Calculated properties

With r²SCAN+rVV10 on r²SCAN geometries, we obtain for cleavage through a sheet of P on Ru sites in the (0001) plane of hexagonal Ru (space group P63/mmc, hexagonal) (phosphorus sheet concentration 3.95/nm², equivalent to 1 in every 4 primitive planar cells, neutral supercell, split at an interlayer distance of 2.13 Å) (remark: not checked against measurements) a change in the work of rigid separation from the pure host value, per phosphorus atom of -1.89 eV, a maximum traction under rigid separation (estimated at the r2SCAN peak-traction opening) of 35.2 GPa and a relative change in peak traction compared with the pure crystal, estimated at the r2SCAN peak opening of -16.3 %. With r²SCAN on rescaled PBEsol geometries, we obtain for cleavage through a sheet of P on Co sites in the (0001) plane of hexagonal Co (space group P63/mmc, hexagonal) (phosphorus sheet concentration 4.78/nm², equivalent to 1 in every 4 primitive planar cells, neutral supercell, split at an interlayer distance of 1.98 Å) (remark: not checked against measurements) a change in the work of rigid separation from the pure host value, per phosphorus atom of -1.27 eV, a rigid-block cohesive strength estimated at the separation of maximum traction in PBEsol of 27.5 GPa and a relative change in maximum cleavage stress compared with the pristine crystal, estimated at the PBEsol peak-stress separation of -20.9 %. Calculations on cleavage through a sheet of P on N sites in the (10-10) plane of hexagonal AlN (space group P63mc, hexagonal) (wurtzite, 1.62 P atoms/nm² (1 per 4 primitive surface cells), charge-neutral supercell, cleaved across an interlayer spacing of 1.79 Å, both faces terminated by Al and N) with r2SCAN (remark: not checked against measurements) yield a change in the work of rigid separation from the pure host value, per phosphorus atom of -1.81 eV, an ideal cleavage strength (rigid separation) of 42.0 GPa and a change in peak cohesive stress (σ_max − σ_max,pure)/σ_max,pure of -5.6 %.